First-principles data

adsorbate-free (100) surface of Si0.5Ge0.5 with p(2×2)-ordered tilted dimers, surface Si atom (bonded to Si and 2 Ge, and to I of the adsorbate; 0.7 Å below the adsorbate-free surface's top heavy atom) beside intact adsorbed SiH2I2, coverage 0.82 per nm² | HSE06 ΔSCF on r2SCAN+rVV10 geometries (remark: its lab check passed, but had no case like this; one random arrangement of the alloy; at best metastable, as a reacted form is lower) | core-level Si 2p3/2 binding energy (from the vacuum level of the adsorbate-free surface, calibrated to one measured line): 104.82 eV | core-level Si 2p3/2 binding-energy shift (relative to the substrate's own line): 0.60 eV